Simulation summary

Crystal  Space group  Case  Theory  Formation enthalpy [eV]
monoclinic RbKAgP  P21/m  neutral K-on-Rb antisite defect, 32-atom supercell, referenced to the pure elements  GGA-PBEsol  -0.05